Calculated properties

When MnP-type NiSi(010) with one H adatom per surface cell (surface cell area 114 Å²) is calculated with r2SCAN, the mean Si-H bond length at the interface with the substrate, added-atom bonds only is 1.49 Å.